Compound; Case; Method; Remark; Result
cubic SiC (3C, F-43m) doped with 7.6×10²⁰ cm⁻³ P (1.56% of the C sites); periodic dopants in the neutral charge state, lattice vectors of the r2SCAN-relaxed undoped host, spin-orbit effects omitted; r²SCAN; the same calculation in HSE06 missed its lab check; "optical effective mass (undoped host with as many electrons in rigid bands) 0.343 m_e; unscreened plasma energy (undoped host with as many electrons in rigid bands) 1.74 eV"
electron-impact ion-pair formation from gas-phase SnHF giving SnH⁺ and F⁻; -; r2SCAN-D4//ωB97X-D3(BJ); not checked against measurements; thermochemical threshold energy at 0 K 9.13 eV
reaction Ru(cod)(CO)3* → Ru(CO)3* + cod* on Ru(0001); cod: 1,5-cyclooctadiene; r2SCAN+rVV10//rev-vdW-DF2; "the same calculation in rev-vdW-DF2 missed its lab check; a ligand is bound by another atom than usual"; activation barrier from the adsorbed reactant 2.21 eV
antipolar orthorhombic (Pbca) HfO2 co-doped with 3.12 cat.% Al and 3.12 cat.% Ta; fully relaxed, single Hf30AlTaO64 SQS; r²SCAN; not checked against measurements; energy relative to the polar Pca21 phase -9.5 meV per formula unit